Computed values

VNiGe in P21/m, (010)-oriented surface, 8.1 Å slab / HSEsol+SOC (remark: doubtful: it includes the strain energy of another functional's geometry) / E_surf 2.46 J/m²
TiNiZnIn in F-43m, (110)-oriented surface, 8.7 Å slab / DFT-LDA (remark: doubtful: it includes the strain energy of another functional's geometry) / E_surf 1.47 J/m²